Simulation summary

YTiSi3 in P63/mmc
functional: r²SCAN
field gradient Vzz (Y): 2.24 ×10²¹ V/m²
field gradient's asymmetry (Y): 0.00
field gradient Vzz (Ti): -3.65 ×10²¹ V/m²
field gradient's asymmetry (Ti): 0.00
quadrupole coupling size (Ti): 21.8 MHz
highest NQR line (Ti): 4.68 MHz

Zr4GaSi in P4/mcc
functional: r²SCAN
field gradient Vzz (Zr): 6.91 ×10²¹ V/m²
field gradient's asymmetry (Zr): 0.14
quadrupole coupling size (Zr): 29.4 MHz
highest NQR line (Zr): 8.79 MHz
field gradient Vzz (Ga): 6.73 ×10²¹ V/m²
field gradient's asymmetry (Ga): 0.00

tin monoselenide (SnSe) in R3m
functional: r2SCAN+rVV10
field gradient Vzz (Sn): -0.72 ×10²¹ V/m²
field gradient's asymmetry (Sn): 0.00
field gradient Vzz (Se): -0.53 ×10²¹ V/m²
field gradient's asymmetry (Se): 0.00

LaHfSn3 in P63/mmc
functional: r²SCAN
field gradient Vzz (La): -0.63 ×10²¹ V/m²
field gradient's asymmetry (La): 0.00
quadrupole coupling size (La): 3.13 MHz
highest NQR line (La): 0.670 MHz
field gradient Vzz (Hf): -19.2 ×10²¹ V/m²
field gradient's asymmetry (Hf): 0.00

lithium hexafluorostannate (Li2SnF6) in P42/mnm
functional: r²SCAN
field gradient Vzz (Li): -0.045 ×10²¹ V/m²
field gradient's asymmetry (Li): 0.89
quadrupole coupling size (Li): 0.043 MHz
highest NQR line (Li): 0.024 MHz
field gradient Vzz (Sn): -4.26 ×10²¹ V/m²
field gradient's asymmetry (Sn): 0.43

Ti2Pd2GaBi in I-42d
functional: r²SCAN
field gradient Vzz (Ti): 1.97 ×10²¹ V/m²
field gradient's asymmetry (Ti): 0.88
quadrupole coupling size (Ti): 11.8 MHz
highest NQR line (Ti): 2.32 MHz
field gradient Vzz (Ga): -1.37 ×10²¹ V/m²
field gradient's asymmetry (Ga): 0.00

SrCoP in P4/nmm
functional: r2SCAN+rVV10
field gradient Vzz (Sr): -4.42 ×10²¹ V/m²
field gradient's asymmetry (Sr): 0.00
quadrupole coupling size (Sr): 32.6 MHz
highest NQR line (Sr): 5.43 MHz
field gradient Vzz (Co): -2.21 ×10²¹ V/m²
field gradient's asymmetry (Co): 0.00

Hf3Mn2Ni in P4/mmm
functional: r²SCAN
field gradient Vzz (Mn): 1.57 ×10²¹ V/m²
field gradient's asymmetry (Mn): 0.00
quadrupole coupling size (Mn): 12.5 MHz
highest NQR line (Mn): 3.75 MHz
field gradient Vzz (Ni): -2.76 ×10²¹ V/m²
field gradient's asymmetry (Ni): 0.00

BaCu3O4 in Cmmm
functional: r²SCAN
field gradient Vzz (Ba): -12.6 ×10²¹ V/m²
field gradient's asymmetry (Ba): 0.03
quadrupole coupling size (Ba): 71.9 MHz
highest NQR line (Ba): 35.9 MHz
field gradient Vzz (O): 7.73 ×10²¹ V/m²
field gradient's asymmetry (O): 0.83

HfZrSbP in P-3m1
functional: r²SCAN
field gradient Vzz (Hf): -5.85 ×10²¹ V/m²
field gradient's asymmetry (Hf): 0.00
quadrupole coupling size (Hf): 477 MHz
highest NQR line (Hf): 102 MHz
field gradient Vzz (Zr): -1.57 ×10²¹ V/m²
field gradient's asymmetry (Zr): 0.00

ScTi2Ni9 in P4/mmm
functional: r²SCAN
field gradient Vzz (Sc): 0.07 ×10²¹ V/m²
field gradient's asymmetry (Sc): 0.00
quadrupole coupling size (Sc): 0.358 MHz
highest NQR line (Sc): 0.077 MHz
field gradient Vzz (Ti): -0.14 ×10²¹ V/m²
field gradient's asymmetry (Ti): 0.00

RbNaHg2Br6 in R-3
functional: r2SCAN+rVV10
field gradient Vzz (Rb): -2.84 ×10²¹ V/m²
field gradient's asymmetry (Rb): 0.00
quadrupole coupling size (Rb): 9.16 MHz
highest NQR line (Rb): 4.58 MHz
field gradient Vzz (Na): 0.036 ×10²¹ V/m²
field gradient's asymmetry (Na): 0.00

BiTiSe2 in P2/c
functional: r²SCAN
field gradient Vzz (Bi): 70.9 ×10²¹ V/m²
field gradient's asymmetry (Bi): 0.06
quadrupole coupling size (Bi): 724 MHz
highest NQR line (Bi): 121 MHz
field gradient Vzz (Ti): -3.11 ×10²¹ V/m²
field gradient's asymmetry (Ti): 0.05

Sc4FePt in C2/c
functional: r²SCAN
field gradient Vzz (Fe): -4.26 ×10²¹ V/m²
field gradient's asymmetry (Fe): 0.10

Zr2Ru5GeB2 in P4/mbm
functional: r²SCAN
field gradient Vzz (Zr): -6.24 ×10²¹ V/m²
field gradient's asymmetry (Zr): 0.47
quadrupole coupling size (Zr): 26.6 MHz
highest NQR line (Zr): 7.67 MHz
field gradient Vzz (Ge): 7.14 ×10²¹ V/m²
field gradient's asymmetry (Ge): 0.00

Sc2PdAl in P4/mmm
functional: r²SCAN
field gradient Vzz (Sc): 0.45 ×10²¹ V/m²
field gradient's asymmetry (Sc): 0.00
quadrupole coupling size (Sc): 2.40 MHz
highest NQR line (Sc): 0.514 MHz
field gradient Vzz (Pd): -3.75 ×10²¹ V/m²
field gradient's asymmetry (Pd): 0.00